Computed values

Crystal & Space group & Functional & Result \\
\hline
Pd1 Rh6 Ru1 & P4/mmm & r²SCAN & bulk modulus 275 GPa \\
tin sesquiselenide (Sn$_2$Se$_3$) & R$\bar{3}$m & r²SCAN+rVV10 & E$_f$ -0.43 eV/atom \\